Calculated properties

DFT (PBE) run on NaAgB2Te4 in I422 (remark: doubtful) finished: density of electronic states g(E) within roughly 0.2 eV on either side of the Fermi level = 0.080 states/eV per atom
rev-vdW-DF2 run on ReSnS₄ in P2/m finished: density of electronic states g(E) within roughly 0.2 eV on either side of the Fermi level = 0.622 states/eV per atom
MACE-MPA-0 (machine-learned potential) run on Zr2HfN3 in P-3m1 finished: elastic stiffness c44 = 152.1 GPa, ν_VRH = 0.286, longitudinal sound speed in the polycrystalline material = 6.824 km/s, isotropic aggregate V_S = 3.738 km/s, θ_D^el = 541.2 K
DFT (r2SCAN) run on Pb7GeO8 in Cm, on the lattice of Sn7GeO8 finished: CBM effective mass = 0.50 m0
PW91 run on Ni₅Pd₃Si₈ in Pm, biaxially strained by +3% in the (010) plane finished: density of electronic states g(E) within roughly 0.4 eV on either side of the Fermi level = 0.318 states/eV per atom
HSE06@PBE run on SnSi₄C₅ in P3m1, -2% [0001] uniaxial strain finished: theoretical bandgap = 1.99 eV
DFT (PBE) run on cubic monostrontium ruthenate, under 2.5 GPa finished: magnetization M = 0.36 μB/atom [experiment: SrRuO3 (perovskite) at ambient pressure: saturation moment per atom = 0.32 μB (approximate, ground state)]
SevenNet-0 (machine-learned potential) run on NiMnPd₂O₄ in P2/m (remark: without LO-TO splitting) finished: ω_max(Γ) = 568 cm^-1